Computed values

Task: estimate the DFT-r2SCAN result for La$_{2}$N$_{2}$Ni$_{2}$SiSn (P2$_{1}$/m, monoclinic) (2:2 superlattice).
Answer: calculated density 7.053 g/cm3, average distance from each atom to its closest neighbor 2.143 Å, lattice parameter a 7.770 Å, b-axis lattice constant 3.954 Å, unit-cell edge length c 8.751 Å and interaxial angle β in the conventional cell 93.33 °

Q: What does r2SCAN+rVV10 give for CrHfCN (I-4m2) (1 + 1 superlattice)?
A: The net magnetic moment μ is 0.7 Bohr magnetons per atom.

Q: What does DFT-r2SCAN give for CaPt$_{4}$Sb$_{4}$Sr (P4/nmm, tetragonal) (2:2 superlattice)?
A: The E$_{form}$ is -0.8 eV atom⁻¹.

Q: What does DFT-PBEsol give for CoInSn (P4/mbm, tetragonal) (1:1 superlattice)?
A: The average volume per atom is 18 Å3/atom.

Task: estimate the HSE06+D3(BJ) result for S$_{2}$Se$_{2}$SnTi (Cm, monoclinic) (1:1 superlattice) (remark: doubtful: it includes the strain energy of another functional's geometry).
Answer: E$_{form}$ -0.9 eV atom⁻¹

Task: estimate the MACE-MPA-0+D3(BJ) (machine-learned potential) result for PbS$_{6}$SnTh$_{2}$ (Pm, monoclinic) (1:1 superlattice).
Answer: G$_{H}$ 29.03 GPa, Hill Young's modulus E$_{H}$ 75.31 GPa, max. Γ phonon freq. (computed cell) 311.1 cm^-1, ν$_{VRH}$ 0.297, polycrystalline longitudinal elastic wave velocity v$_{l}$ 3.879 km s⁻¹ and shear sound speed (polycrystalline) 2.084 km s⁻¹

Task: estimate the rVV10 result for an isolated sheet of MnSeTe.
Answer: net magnetic moment μ 1.0 Bohr magnetons per atom

Task: estimate the DFT-PBEsol result for FeLaSn$_{2}$Ta (Cmmm, orthorhombic) (2:2 superlattice).
Answer: E$_{form}$ -0.2 eV atom⁻¹

Q: What does PET-OMat-S (machine-learned potential) give for Co$_{2}$FeRuSc$_{8}$ (P422, tetragonal) (1:1 superlattice)?
A: The E$_{form}$ is -0.3 eV atom⁻¹.

Task: estimate the r2SCAN+D3(BJ)-ATM result for In$_{2}$Mg$_{4}$Pt$_{3}$Rh$_{3}$ (P4/mmm, tetragonal) (1:1 superlattice) (remark: doubtful).
Answer: N(E) within ~0.4 eV of E$_{F}$ 0.246 states/eV per atom

Task: estimate the vdW-DF-cx result for CHf$_{2}$Zr$_{2}$ (P4mm, tetragonal) (2:2 superlattice) (remark: doubtful: it includes the strain energy of another functional's geometry).
Answer: E$_{form}$ -0.3 eV atom⁻¹

Task: estimate the PET-OMat-S (machine-learned potential) result for Cu$_{2}$SSnTe$_{2}$ (Imm2, orthorhombic).
Answer: Θ$_{D}$ (elastic) 208.2 K